Calculated properties

With r2SCAN+SOC, we obtain for the (10-10) surface plane of Cu6La2P3 (P-62m) (film 12.4 angstroms in thickness) (remark: doubtful: it includes the strain energy of another functional's geometry) a surface energy of 0.94 J/m². Calculations on the (1 1 0) surface plane of In3Te (Pnma) (film 8.8 angstroms in thickness) with PBEsol yield a surface energy of 0.33 J/m².